Calculated properties

Within r2SCAN+U, Ti2ClF5 in Cm is found to have an E_f of -3.36 eV per atom.

trigonal BiFeIrO6 in P312 was studied in r2SCAN+U, where its E_f equals -1.21 eV per atom.

Ba2ScPuO6 in Fm-3m was studied in DFT (r2SCAN), where its E_f equals -3.37 eV per atom.

Within DFT (r2SCAN), orthorhombic Cd2InGe2N5 in C2221 is found to have an E_f of -0.08 eV per atom.